Relaxed structures from a DFT study of the reaction O-GaEt2* + H2O2 → O-GaEt(OEt)* + H2O (oxidant's insertion; following O-H* + GaEt3 → O-GaEt2* + C2H6; the grafted Ga is bonded to one O and one OH of the surface) on hydroxylated β-Ga2O3(010), with 5.8 terminal OH and 5.8 bridging OH per nm²

They can include metastable forms and reference structures, such as a clean host or a free molecule. Learned potentials proposed many of the starting structures, and made any amorphous part.

A slab (C4Ga49H43O90), relaxed in r2SCAN+rVV10 with the first 64 atoms held:
186
Lattice="11.595 0 0 -2.9132 11.8541 0 0 0 27.5" pbc="T T F"
H 0.086 2.013 6
H 5.876 2.017 6.003
H 3.481 5.823 6.08
H 9.279 5.826 6.08
H 0.776 6.104 6.14
H 6.575 6.106 6.142
H 3.143 9.469 6.338
H 8.938 9.467 6.337
O 2.661 6.245 6.366
O 8.458 6.245 6.366
O -0.102 5.953 6.536
O 5.697 5.956 6.538
O 2.764 10.25 6.752
O 8.56 10.249 6.75
O -0.211 1.915 6.909
O 5.583 1.913 6.912
H -0.789 7.461 7.334
H 5.008 7.463 7.335
H 4.661 0.448 7.402
H 10.461 0.448 7.402
H -1.98 11.414 7.382
H 3.818 11.414 7.382
H 4.384 3.201 7.571
H 10.173 3.206 7.567
Ga 0.117 4.928 8.009
Ga 5.914 4.929 8.009
Ga 2.827 6.977 7.999
Ga 8.624 6.977 8
O 1.466 0.061 8.066
O 7.262 0.062 8.067
O -1.32 7.886 8.054
O 4.476 7.888 8.054
O 1.3 11.826 8.138
O 7.098 11.827 8.137
O 1.547 3.789 8.156
O 7.344 3.789 8.156
O 4.306 3.982 8.152
O 10.102 3.982 8.155
O 1.374 8.075 8.206
O 7.172 8.075 8.206
Ga 1.709 9.922 8.244
Ga 7.506 9.922 8.244
Ga 1.116 1.959 8.26
Ga 6.912 1.959 8.261
Ga 2.921 4.041 9.534
Ga 8.717 4.042 9.535
Ga 4.236 1.048 9.644
Ga 10.034 1.049 9.644
O 2.686 2.036 9.598
O 8.483 2.036 9.598
O 0.06 5.902 9.586
O 5.857 5.903 9.587
O 2.857 5.961 9.554
O 8.654 5.961 9.554
Ga -0.03 7.827 9.558
Ga 5.768 7.827 9.558
O 0.17 9.834 9.603
O 5.967 9.835 9.604
Ga -1.381 10.825 9.586
Ga 4.416 10.825 9.586
O 2.834 9.941 9.747
O 8.632 9.941 9.747
O 0.026 1.931 9.768
O 5.823 1.93 9.769
O 9.946 3.985 11.048
O -1.299 7.88 11.041
O 4.507 7.872 11.042
O 1.545 3.851 11.137
O 7.34 3.852 11.128
O 4.148 3.98 11.06
Ga -0.033 4.835 11.065
Ga 5.76 4.84 11.075
Ga 2.896 7.001 11.072
Ga 8.692 6.993 11.088
O 1.329 8.015 11.137
O 7.125 8.004 11.14
O -1.396 11.819 11.149
O 4.277 0.045 11.187
O 10.071 0.044 11.183
Ga 1.333 1.876 11.212
Ga 7.127 1.871 11.221
Ga 1.555 9.989 11.211
Ga 7.345 9.987 11.207
O 4.396 11.815 11.159
Ga 2.996 4.046 12.594
Ga 8.772 4.05 12.559
O 0.049 5.914 12.561
O 5.839 5.886 12.589
O 2.807 5.962 12.591
O 8.615 5.963 12.618
Ga -0.139 7.823 12.562
Ga 5.679 7.804 12.567
O 0.092 9.793 12.648
O 5.894 9.789 12.641
Ga 4.358 1.07 12.723
Ga 10.151 1.066 12.721
O 0.171 1.923 12.724
O 5.966 1.941 12.741
O 2.779 2.064 12.657
O 8.574 2.066 12.659
O 2.719 9.936 12.742
O 8.511 9.928 12.729
Ga -1.478 10.805 12.691
Ga 4.332 10.813 12.715
O 10.092 4.023 13.989
O -1.424 7.836 14.049
O 4.399 7.848 14.015
O 4.244 4.023 14.072
Ga 0.085 4.903 14.072
Ga 5.847 4.881 14.121
Ga 2.816 6.964 14.128
O 4.284 0.026 14.235
O 10.048 0.012 14.224
Ga 1.42 1.889 14.226
O 1.618 3.902 14.185
O 7.423 3.91 14.17
Ga 8.6 6.902 14.212
O 7.06 7.928 14.186
O 1.253 7.956 14.158
Ga 7.249 9.938 14.213
Ga 1.459 9.963 14.223
O -1.417 11.824 14.229
Ga 7.214 1.915 14.26
O 4.358 11.845 14.259
Ga 9.027 4.012 15.51
Ga 5.502 7.848 15.541
Ga -0.26 7.864 15.5
O 0.039 1.9 15.604
O 2.795 2.115 15.618
O 8.616 2.181 15.635
Ga 3.122 4.015 15.627
O 0.095 5.982 15.604
O 5.92 5.954 15.646
O 0.05 9.708 15.595
O 5.83 9.703 15.551
O 5.849 1.973 15.663
O 2.851 5.934 15.668
O 2.742 9.905 15.742
O 8.557 9.914 15.708
Ga 4.253 1.02 15.794
Ga 10.011 0.991 15.792
O 8.723 5.87 15.766
Ga -1.397 10.825 15.78
Ga 4.396 10.809 15.798
H -0.116 2.724 16.113
H 5.717 2.782 16.203
H -0.448 5.511 16.276
H 5.434 5.452 16.35
H 3.365 6.465 16.355
H 8.025 10.326 16.432
H 2.209 10.336 16.455
O 10.523 3.976 16.778
O 4.582 4.027 16.853
O 4.375 7.545 16.992
H 0.79 4.189 17.131
O -1.164 7.681 17.183
H 7.034 8.665 17.225
H 1.952 2.151 17.266
O 1.744 4.035 17.312
O 1.533 11.841 17.268
O 7.334 11.824 17.265
H 3.968 8.333 17.363
O 4.588 11.539 17.43
O -1.266 11.611 17.402
Ga 8.73 6.67 17.523
H 0.775 0.043 17.711
H 6.701 0.14 17.719
H 10.236 3.853 17.688
H -1.169 8.508 17.679
H 0.665 11.704 17.681
H 6.461 11.667 17.669
H 4.306 3.982 17.774
H 8.019 3.532 17.899
O 1.716 2.761 18.008
C 7.429 8.053 18.035
H 6.575 7.531 18.476
H 6.821 4.607 18.598
H 8.842 9.62 18.643
C 7.817 4.186 18.759
C 8.861 5.296 18.947
H 9.86 4.895 19.142
C 8.063 8.985 19.076
H 7.327 9.666 19.512
H 7.752 3.522 19.626
H 8.609 5.85 19.858
H 8.514 8.428 19.902

A slab (C4Ga49H43O90), relaxed in r2SCAN+rVV10 with the first 64 atoms held:
186
Lattice="11.595 0 0 -2.9132 11.8541 0 0 0 27.5" pbc="T T F"
H 0.086 2.013 6
H 5.876 2.017 6.003
H 3.481 5.823 6.08
H 9.279 5.826 6.08
H 0.776 6.104 6.14
H 6.575 6.106 6.142
H 3.143 9.469 6.338
H 8.938 9.467 6.337
O 2.661 6.245 6.366
O 8.458 6.245 6.366
O -0.102 5.953 6.536
O 5.697 5.956 6.538
O 2.764 10.25 6.752
O 8.56 10.249 6.75
O -0.211 1.915 6.909
O 5.583 1.913 6.912
H -0.789 7.461 7.334
H 5.008 7.463 7.335
H 4.661 0.448 7.402
H 10.461 0.448 7.402
H -1.98 11.414 7.382
H 3.818 11.414 7.382
H 4.384 3.201 7.571
H 10.173 3.206 7.567
Ga 0.117 4.928 8.009
Ga 5.914 4.929 8.009
Ga 2.827 6.977 7.999
Ga 8.624 6.977 8
O 1.466 0.061 8.066
O 7.262 0.062 8.067
O -1.32 7.886 8.054
O 4.476 7.888 8.054
O 1.3 11.826 8.138
O 7.098 11.827 8.137
O 1.547 3.789 8.156
O 7.344 3.789 8.156
O 4.306 3.982 8.152
O 10.102 3.982 8.155
O 1.374 8.075 8.206
O 7.172 8.075 8.206
Ga 1.709 9.922 8.244
Ga 7.506 9.922 8.244
Ga 1.116 1.959 8.26
Ga 6.912 1.959 8.261
Ga 2.921 4.041 9.534
Ga 8.717 4.042 9.535
Ga 4.236 1.048 9.644
Ga 10.034 1.049 9.644
O 2.686 2.036 9.598
O 8.483 2.036 9.598
O 0.06 5.902 9.586
O 5.857 5.903 9.587
O 2.857 5.961 9.554
O 8.654 5.961 9.554
Ga -0.03 7.827 9.558
Ga 5.768 7.827 9.558
O 0.17 9.834 9.603
O 5.967 9.835 9.604
Ga -1.381 10.825 9.586
Ga 4.416 10.825 9.586
O 2.834 9.941 9.747
O 8.632 9.941 9.747
O 0.026 1.931 9.768
O 5.823 1.93 9.769
O 9.946 3.986 11.049
O -1.299 7.879 11.043
O 4.507 7.874 11.042
O 1.547 3.85 11.135
O 7.34 3.856 11.13
O 4.15 3.984 11.058
Ga -0.029 4.833 11.065
Ga 5.76 4.846 11.078
Ga 2.897 7 11.072
Ga 8.692 6.993 11.089
O 1.328 8.011 11.136
O 7.126 8.006 11.143
O 4.279 0.043 11.187
O 10.069 0.044 11.183
Ga 1.335 1.873 11.211
Ga 7.124 1.876 11.218
Ga 1.553 9.985 11.209
Ga 7.347 9.987 11.214
O -1.396 11.814 11.15
O 4.396 11.82 11.153
O 2.784 2.061 12.647
Ga 2.999 4.043 12.593
Ga 8.774 4.056 12.559
O 0.045 5.907 12.564
O 5.847 5.896 12.591
O 2.808 5.958 12.588
O 8.615 5.968 12.622
Ga -0.138 7.816 12.563
Ga 5.677 7.813 12.568
O 0.096 9.787 12.647
O 5.896 9.789 12.648
Ga 4.357 1.062 12.727
Ga 10.152 1.071 12.717
O 0.172 1.927 12.722
O 5.958 1.95 12.735
O 8.573 2.072 12.659
O 2.723 9.928 12.736
O 8.51 9.927 12.74
Ga -1.476 10.799 12.695
Ga 4.334 10.809 12.699
O 10.086 4.015 13.997
O -1.424 7.837 14.05
O 4.4 7.84 14.017
O 4.247 4.032 14.07
Ga 0.082 4.894 14.075
Ga 5.846 4.892 14.123
Ga 2.819 6.947 14.133
O 4.3 0.01 14.241
O 7.261 0.006 14.228
O 10.038 0.021 14.219
Ga 1.432 1.882 14.222
Ga 7.21 1.931 14.24
O 1.617 3.897 14.18
O 7.422 3.916 14.172
Ga 8.599 6.906 14.217
O 1.258 7.943 14.155
O 7.068 7.947 14.213
Ga 1.462 9.945 14.215
Ga 7.269 9.952 14.243
O -1.41 11.823 14.221
Ga 9.018 4.011 15.518
Ga -0.261 7.863 15.502
Ga 5.497 7.854 15.545
O 0.045 1.908 15.601
O 2.829 2.104 15.574
Ga 3.117 3.991 15.628
O 0.09 5.977 15.604
O 0.064 9.701 15.59
O 5.814 9.714 15.567
O 5.859 1.999 15.672
O 8.602 2.171 15.656
O 2.847 5.913 15.672
O 5.922 5.96 15.652
O 2.769 9.869 15.745
O 8.571 9.992 15.748
Ga 4.268 1.012 15.795
Ga 10.031 0.993 15.792
O 8.719 5.87 15.767
Ga 4.389 10.834 15.761
Ga -1.362 10.865 15.805
H -0.119 2.736 16.102
H 5.668 2.833 16.164
H -0.449 5.512 16.281
H 5.435 5.457 16.354
H 3.374 6.44 16.354
H 2.209 10.303 16.434
H 8.04 10.427 16.469
O 4.586 4.021 16.847
O 10.51 3.969 16.784
O 4.36 7.548 16.99
H 7.348 0.877 17.085
H 0.784 4.159 17.141
O -1.165 7.678 17.183
H 7.033 8.699 17.229
O 7.239 11.795 17.248
O 1.734 3.961 17.29
H 3.854 8.322 17.253
O -1.202 11.766 17.349
O 1.544 11.81 17.268
O 4.404 11.79 17.312
H 1.726 2.025 17.39
Ga 8.718 6.684 17.521
H 5.342 0.096 17.648
H 6.349 11.627 17.596
H 10.233 3.82 17.694
H -1.183 8.507 17.676
H -0.296 11.659 17.682
H 4.317 3.938 17.767
H 7.971 3.578 17.864
C 7.442 8.09 18.034
O 1.677 2.74 18.07
H 6.594 7.581 18.502
H 6.787 4.636 18.606
H 8.846 9.693 18.583
C 7.784 4.207 18.745
C 8.834 5.307 18.942
C 8.112 9.028 19.05
H 9.831 4.897 19.131
H 7.385 9.688 19.53
H 7.728 3.521 19.595
H 8.619 8.475 19.847
H 8.587 5.856 19.858

A slab (C4Ga49H43O90), relaxed in r2SCAN+rVV10 with the first 64 atoms held:
186
Lattice="11.595 0 0 -2.9132 11.8541 0 0 0 27.5" pbc="T T F"
H 0.086 2.013 6
H 5.876 2.017 6.003
H 3.481 5.823 6.08
H 9.279 5.826 6.08
H 0.776 6.104 6.14
H 6.575 6.106 6.142
H 3.143 9.469 6.338
H 8.938 9.467 6.337
O 2.661 6.245 6.366
O 8.458 6.245 6.366
O -0.102 5.953 6.536
O 5.697 5.956 6.538
O 2.764 10.25 6.752
O 8.56 10.249 6.75
O -0.211 1.915 6.909
O 5.583 1.913 6.912
H -0.789 7.461 7.334
H 5.008 7.463 7.335
H 4.661 0.448 7.402
H 10.461 0.448 7.402
H -1.98 11.414 7.382
H 3.818 11.414 7.382
H 4.384 3.201 7.571
H 10.173 3.206 7.567
Ga 0.117 4.928 8.009
Ga 5.914 4.929 8.009
Ga 2.827 6.977 7.999
Ga 8.624 6.977 8
O 1.466 0.061 8.066
O 7.262 0.062 8.067
O -1.32 7.886 8.054
O 4.476 7.888 8.054
O 1.3 11.826 8.138
O 7.098 11.827 8.137
O 1.547 3.789 8.156
O 7.344 3.789 8.156
O 4.306 3.982 8.152
O 10.102 3.982 8.155
O 1.374 8.075 8.206
O 7.172 8.075 8.206
Ga 1.709 9.922 8.244
Ga 7.506 9.922 8.244
Ga 1.116 1.959 8.26
Ga 6.912 1.959 8.261
Ga 2.921 4.041 9.534
Ga 8.717 4.042 9.535
Ga 4.236 1.048 9.644
Ga 10.034 1.049 9.644
O 2.686 2.036 9.598
O 8.483 2.036 9.598
O 0.06 5.902 9.586
O 5.857 5.903 9.587
O 2.857 5.961 9.554
O 8.654 5.961 9.554
Ga -0.03 7.827 9.558
Ga 5.768 7.827 9.558
O 0.17 9.834 9.603
O 5.967 9.835 9.604
Ga -1.381 10.825 9.586
Ga 4.416 10.825 9.586
O 2.834 9.941 9.747
O 8.632 9.941 9.747
O 0.026 1.931 9.768
O 5.823 1.93 9.769
O 4.15 3.978 11.046
O 9.949 3.986 11.044
O -1.296 7.885 11.048
O 4.505 7.879 11.04
O 1.54 3.846 11.134
O 7.341 3.851 11.124
Ga -0.034 4.842 11.068
Ga 5.763 4.838 11.069
Ga 2.897 7.005 11.071
Ga 8.694 6.997 11.088
O 1.329 8.021 11.148
O 7.127 8.009 11.138
O 4.274 0.04 11.187
O 10.074 0.043 11.182
Ga 1.333 1.868 11.216
Ga 7.13 1.868 11.215
Ga 1.557 9.988 11.219
Ga 7.346 9.987 11.208
O -1.394 11.812 11.155
O 4.396 11.811 11.156
O 8.578 2.06 12.643
Ga 2.99 4.038 12.562
Ga 8.777 4.052 12.555
O 0.052 5.92 12.564
O 5.849 5.897 12.572
O 2.806 5.957 12.584
O 8.627 5.97 12.618
Ga -0.145 7.828 12.579
Ga 5.677 7.809 12.568
O 5.892 9.791 12.642
Ga 4.36 1.054 12.73
Ga 10.151 1.061 12.724
O 0.181 1.902 12.736
O 5.968 1.923 12.731
O 2.784 2.052 12.657
O 0.091 9.797 12.683
O 8.509 9.934 12.737
Ga -1.48 10.81 12.705
Ga 4.33 10.814 12.714
O 2.71 9.95 12.758
O 4.293 4.015 14.005
O 10.106 3.995 13.967
O 4.382 7.835 14.008
O 7.438 3.91 14.135
Ga 0.091 4.886 14.064
Ga 5.886 4.897 14.099
Ga 2.798 6.948 14.13
O -1.426 7.845 14.071
O 10.057 0.02 14.236
Ga 1.417 1.889 14.248
Ga 7.229 1.918 14.234
O 1.638 3.897 14.152
Ga 8.594 6.904 14.217
O 7.048 7.925 14.182
O 1.253 7.965 14.191
Ga 7.241 9.941 14.216
O 4.364 11.851 14.249
O 4.27 0.036 14.27
Ga 1.465 9.961 14.255
O -1.406 11.814 14.26
Ga 3.202 4.006 15.515
Ga 9.052 4.006 15.503
Ga -0.285 7.811 15.541
Ga 5.474 7.851 15.544
O 5.818 9.702 15.542
O 0.058 1.916 15.634
O 5.842 2.019 15.61
O 2.783 2.173 15.635
O 8.607 2.18 15.615
O 0.114 5.946 15.584
O 5.884 5.949 15.639
O 8.693 5.843 15.743
O 2.826 5.876 15.658
O 0.063 9.678 15.69
O 8.54 9.91 15.718
Ga 10.02 1.021 15.797
Ga 4.236 1.084 15.8
O 2.752 9.949 15.776
Ga -1.408 10.791 15.793
Ga 4.42 10.842 15.801
H -0.06 2.736 16.168
H 5.839 2.756 16.244
H -0.322 5.402 16.291
H 5.402 5.445 16.342
H 3.35 6.43 16.335
H 8.014 10.334 16.441
H 2.262 10.477 16.458
O 10.508 3.966 16.748
O 4.505 4.054 16.889
O 4.258 7.546 16.932
H 7.087 8.44 16.972
O -1.201 7.587 17.18
H 3.757 8.322 17.203
O 4.588 0.083 17.262
O 7.359 11.848 17.264
O -1.29 11.565 17.44
O 4.627 11.6 17.416
Ga 8.751 6.588 17.532
H 0.673 9.596 17.52
H 0.791 0.163 17.647
H 6.718 0.153 17.719
H 10.255 4.011 17.675
H 6.492 11.697 17.684
H 4.181 4.086 17.793
H 0.906 11.759 17.817
H 8.054 3.421 17.93
C 7.313 7.873 17.879
H -1.056 8.294 17.866
H 6.419 7.302 18.146
H 6.821 4.519 18.535
O 0.758 9.579 18.498
H -0.993 10.334 18.535
H 8.437 9.555 18.703
C 7.807 4.099 18.756
O -0.634 9.475 18.899
C 8.847 5.21 18.959
C 7.62 8.885 18.985
H 9.837 4.803 19.195
H 6.755 9.516 19.208
H 7.697 3.465 19.64
H 8.578 5.777 19.857
H 7.914 8.391 19.914

A slab (C4Ga49H43O90), relaxed in r2SCAN+rVV10 with the first 64 atoms held:
186
Lattice="11.595 0 0 -2.9132 11.8541 0 0 0 27.5" pbc="T T F"
H 0.086 2.013 6
H 5.876 2.017 6.003
H 3.481 5.823 6.08
H 9.279 5.826 6.08
H 0.776 6.104 6.14
H 6.575 6.106 6.142
H 3.143 9.469 6.338
H 8.938 9.467 6.337
O 2.661 6.245 6.366
O 8.458 6.245 6.366
O -0.102 5.953 6.536
O 5.697 5.956 6.538
O 2.764 10.25 6.752
O 8.56 10.249 6.75
O -0.211 1.915 6.909
O 5.583 1.913 6.912
H -0.789 7.461 7.334
H 5.008 7.463 7.335
H 4.661 0.448 7.402
H 10.461 0.448 7.402
H -1.98 11.414 7.382
H 3.818 11.414 7.382
H 4.384 3.201 7.571
H 10.173 3.206 7.567
Ga 0.117 4.928 8.009
Ga 5.914 4.929 8.009
Ga 2.827 6.977 7.999
Ga 8.624 6.977 8
O 1.466 0.061 8.066
O 7.262 0.062 8.067
O -1.32 7.886 8.054
O 4.476 7.888 8.054
O 1.3 11.826 8.138
O 7.098 11.827 8.137
O 1.547 3.789 8.156
O 7.344 3.789 8.156
O 4.306 3.982 8.152
O 10.102 3.982 8.155
O 1.374 8.075 8.206
O 7.172 8.075 8.206
Ga 1.709 9.922 8.244
Ga 7.506 9.922 8.244
Ga 1.116 1.959 8.26
Ga 6.912 1.959 8.261
Ga 2.921 4.041 9.534
Ga 8.717 4.042 9.535
Ga 4.236 1.048 9.644
Ga 10.034 1.049 9.644
O 2.686 2.036 9.598
O 8.483 2.036 9.598
O 0.06 5.902 9.586
O 5.857 5.903 9.587
O 2.857 5.961 9.554
O 8.654 5.961 9.554
Ga -0.03 7.827 9.558
Ga 5.768 7.827 9.558
O 0.17 9.834 9.603
O 5.967 9.835 9.604
Ga -1.381 10.825 9.586
Ga 4.416 10.825 9.586
O 2.834 9.941 9.747
O 8.632 9.941 9.747
O 0.026 1.931 9.768
O 5.823 1.93 9.769
O 4.15 3.976 11.046
O 9.947 3.983 11.047
O -1.297 7.879 11.046
O 4.508 7.878 11.043
O 1.542 3.846 11.133
O 7.341 3.848 11.133
Ga -0.034 4.837 11.066
Ga 5.761 4.835 11.067
Ga 2.897 7.005 11.073
Ga 8.694 6.991 11.092
O 1.327 8.014 11.138
O 7.129 8.009 11.139
O 4.4 11.82 11.149
O 4.275 0.05 11.194
O 10.071 0.044 11.184
Ga 1.333 1.869 11.217
Ga 7.126 1.873 11.222
Ga 1.546 9.991 11.206
Ga 7.348 9.987 11.207
O -1.397 11.814 11.154
Ga 2.988 4.043 12.562
Ga 8.783 4.048 12.563
O 0.045 5.907 12.563
O 5.857 5.893 12.567
O 2.815 5.959 12.59
O 8.62 5.963 12.623
Ga -0.138 7.817 12.571
Ga 5.684 7.805 12.568
O 5.89 9.791 12.647
Ga 4.356 1.059 12.746
Ga 10.15 1.06 12.726
O 0.175 1.91 12.737
O 5.967 1.928 12.749
O 2.781 2.057 12.658
O 8.576 2.064 12.657
O 0.09 9.797 12.658
O 2.707 9.945 12.727
O 8.51 9.934 12.732
Ga -1.479 10.812 12.706
Ga 4.323 10.807 12.689
O 4.302 4.008 14.003
O 10.092 4.012 13.993
O 4.407 7.812 14.014
Ga 0.085 4.899 14.081
Ga 5.885 4.905 14.098
Ga 2.808 6.956 14.138
O -1.419 7.837 14.062
O 10.056 0.015 14.238
Ga 1.416 1.892 14.249
O 1.635 3.912 14.157
O 7.427 3.9 14.174
Ga 8.6 6.913 14.215
O 1.243 7.934 14.151
O 7.052 7.93 14.178
Ga 7.249 9.936 14.215
Ga 1.452 9.959 14.222
O 4.364 11.845 14.228
O 4.287 0.032 14.283
Ga 7.214 1.913 14.257
O -1.409 11.818 14.258
Ga 3.205 4.001 15.509
Ga 9.029 4.016 15.522
Ga -0.255 7.837 15.521
O 0.05 1.928 15.632
O 2.79 2.172 15.609
O 8.598 2.17 15.638
O 0.107 5.962 15.608
O 5.919 5.952 15.633
Ga 5.48 7.849 15.555
O 0.073 9.689 15.613
O 5.846 9.697 15.583
O 2.834 9.79 15.577
O 5.862 1.917 15.725
O 2.852 5.881 15.672
O 8.561 9.874 15.689
Ga 4.393 10.79 15.73
Ga 4.21 1.027 15.844
Ga 10.028 1.018 15.794
O 8.701 5.881 15.763
Ga -1.392 10.783 15.793
H -0.067 2.743 16.172
H 5.726 2.751 16.225
H -0.338 5.421 16.31
H 5.442 5.468 16.349
H 3.368 6.414 16.367
H 8.039 10.25 16.432
H 2.418 9.626 16.479
O 4.548 4.022 16.849
O 10.482 3.973 16.765
O 4.353 7.493 16.984
O -1.167 7.667 17.194
H 6.93 0.618 17.322
H 7.003 8.674 17.277
O 7.328 11.851 17.273
O 4.454 11.611 17.358
O 4.156 0.236 17.47
Ga 8.723 6.677 17.521
O -1.353 11.484 17.455
H 4.056 8.198 17.58
H 0.704 0.018 17.688
H 3.203 0.168 17.704
H 10.233 4.002 17.693
H -1.081 8.453 17.746
H 6.458 11.674 17.663
H 4.262 3.906 17.759
H 7.989 3.536 17.894
H 1.674 10.605 17.929
O 1.941 9.631 17.98
C 7.421 8.051 18.067
H 3.657 10.448 18.332
H 6.778 4.633 18.541
H 6.578 7.515 18.515
C 7.763 4.199 18.739
O 3.211 9.639 18.698
H 8.838 9.612 18.679
C 8.817 5.295 18.946
C 8.07 8.966 19.115
H 9.804 4.876 19.169
H 7.66 3.548 19.612
H 7.338 9.63 19.582
H 8.556 5.854 19.851
H 8.542 8.395 19.92

A slab (C4Ga49H41O89), relaxed in r2SCAN+rVV10 with the first 64 atoms held:
183
Lattice="11.595 0 0 -2.9132 11.8541 0 0 0 27.5" pbc="T T F"
H 0.086 2.013 6
H 5.876 2.017 6.003
H 3.481 5.823 6.08
H 9.279 5.826 6.08
H 0.776 6.104 6.14
H 6.575 6.106 6.142
H 3.143 9.469 6.338
H 8.938 9.467 6.337
O 2.661 6.245 6.366
O 8.458 6.245 6.366
O -0.102 5.953 6.536
O 5.697 5.956 6.538
O 2.764 10.25 6.752
O 8.56 10.249 6.75
O -0.211 1.915 6.909
O 5.583 1.913 6.912
H -0.789 7.461 7.334
H 5.008 7.463 7.335
H 4.661 0.448 7.402
H 10.461 0.448 7.402
H -1.98 11.414 7.382
H 3.818 11.414 7.382
H 4.384 3.201 7.571
H 10.173 3.206 7.567
Ga 0.117 4.928 8.009
Ga 5.914 4.929 8.009
Ga 2.827 6.977 7.999
Ga 8.624 6.977 8
O 1.466 0.061 8.066
O 7.262 0.062 8.067
O -1.32 7.886 8.054
O 4.476 7.888 8.054
O 1.3 11.826 8.138
O 7.098 11.827 8.137
O 1.547 3.789 8.156
O 7.344 3.789 8.156
O 4.306 3.982 8.152
O 10.102 3.982 8.155
O 1.374 8.075 8.206
O 7.172 8.075 8.206
Ga 1.709 9.922 8.244
Ga 7.506 9.922 8.244
Ga 1.116 1.959 8.26
Ga 6.912 1.959 8.261
Ga 2.921 4.041 9.534
Ga 8.717 4.042 9.535
Ga 4.236 1.048 9.644
Ga 10.034 1.049 9.644
O 2.686 2.036 9.598
O 8.483 2.036 9.598
O 0.06 5.902 9.586
O 5.857 5.903 9.587
O 2.857 5.961 9.554
O 8.654 5.961 9.554
Ga -0.03 7.827 9.558
Ga 5.768 7.827 9.558
O 0.17 9.834 9.603
O 5.967 9.835 9.604
Ga -1.381 10.825 9.586
Ga 4.416 10.825 9.586
O 2.834 9.941 9.747
O 8.632 9.941 9.747
O 0.026 1.931 9.768
O 5.823 1.93 9.769
O 4.152 3.974 11.046
O 9.946 3.983 11.046
O -1.299 7.883 11.039
O 4.505 7.879 11.039
O 1.54 3.845 11.134
O 7.339 3.849 11.131
Ga -0.036 4.838 11.068
Ga 5.762 4.838 11.07
Ga 2.896 7.005 11.069
Ga 8.692 6.997 11.081
O 1.329 8.017 11.139
O 7.126 8.012 11.139
O 4.276 0.047 11.189
O 10.073 0.047 11.187
Ga 1.329 1.869 11.221
Ga 7.128 1.869 11.221
Ga 1.552 9.993 11.212
Ga 7.348 9.992 11.21
O -1.399 11.814 11.156
O 4.397 11.813 11.158
Ga 2.988 4.035 12.56
Ga 8.777 4.047 12.562
O 0.052 5.913 12.563
O 5.845 5.897 12.575
O 2.811 5.951 12.579
O 8.613 5.965 12.605
Ga -0.138 7.824 12.558
Ga 5.676 7.812 12.562
O 5.89 9.794 12.649
Ga 4.358 1.068 12.73
Ga 10.149 1.06 12.734
O 0.174 1.912 12.745
O 5.972 1.927 12.745
O 2.778 2.059 12.66
O 8.575 2.06 12.655
O 0.089 9.797 12.653
O 2.711 9.945 12.747
O 8.506 9.936 12.742
Ga -1.48 10.813 12.71
Ga 4.326 10.817 12.716
O 4.29 4.014 14.009
O 10.092 4.02 13.98
O -1.422 7.838 14.04
O 4.379 7.836 14.004
Ga 0.084 4.901 14.08
Ga 5.884 4.893 14.101
Ga 2.801 6.941 14.121
O 1.63 3.905 14.168
O 7.437 3.912 14.167
Ga 8.595 6.918 14.184
O 1.257 7.946 14.153
O 7.043 7.928 14.179
Ga 7.236 9.948 14.224
Ga 1.455 9.966 14.23
O 4.271 0.036 14.253
O 10.058 0.024 14.251
Ga 1.401 1.891 14.264
Ga 7.225 1.912 14.259
O -1.426 11.82 14.265
O 4.362 11.839 14.263
Ga 3.19 3.994 15.512
Ga 9.058 4.014 15.532
Ga -0.252 7.833 15.491
Ga 5.475 7.846 15.524
O 2.782 2.16 15.633
O 8.604 2.178 15.626
O 5.895 5.948 15.643
O 0.096 5.965 15.608
O 0.053 9.681 15.585
O 5.818 9.691 15.568
O 0.041 1.937 15.66
O 5.833 1.97 15.653
O 2.831 5.882 15.66
O 8.694 5.9 15.741
O 8.534 9.883 15.722
Ga 4.219 1.036 15.814
Ga 10.016 1.02 15.821
O 2.737 9.91 15.755
Ga -1.406 10.778 15.792
Ga 4.393 10.817 15.808
H -0.061 2.741 16.22
H 5.798 2.736 16.252
H -0.355 5.382 16.288
H 5.388 5.458 16.339
H 3.358 6.413 16.339
H 8.011 10.317 16.441
H 2.2 10.353 16.459
O 10.469 4.004 16.787
O 4.494 4.058 16.88
O 4.332 7.534 16.967
O -1.199 7.723 17.16
H 3.861 8.318 17.266
O 1.508 11.85 17.278
O 7.323 11.806 17.265
Ga 8.73 6.745 17.438
H 6.958 8.606 17.403
O 4.569 11.548 17.442
O -1.242 11.405 17.475
H 10.137 4.365 17.648
H 6.666 0.12 17.732
H -1.179 8.554 17.652
H 0.626 11.682 17.659
H 6.451 11.661 17.673
H 0.873 0.017 17.757
H 4.179 4.043 17.788
H 6.885 4.314 17.878
C 7.378 7.95 18.168
H 8.035 3.013 18.257
O 9.258 5.413 18.598
H 6.546 7.356 18.553
C 7.428 3.813 18.688
H 8.744 9.504 18.885
H 6.684 3.353 19.345
C 7.989 8.816 19.276
C 8.289 4.813 19.441
H 7.226 9.435 19.756
H 7.652 5.581 19.902
H 8.462 8.211 20.054
H 8.823 4.31 20.255
